First-principles data

Q: What does r2SCAN+rVV10 give for Ga2AlN3 (space group No. 36)?
A: The volume is 11 Å³/atom.

Q: What does r²SCAN give for CaIr2GaSi (space group No. 107)?
A: The volume is 17 Å³/atom.

Task: estimate the r²SCAN result for MgHf3N4 (space group R-3m).
Answer: volume 11 Å³/atom

Q: What does r2SCAN+rVV10 give for AgInTeSe (space group No. 9)?
A: The volume is 30 Å³/atom.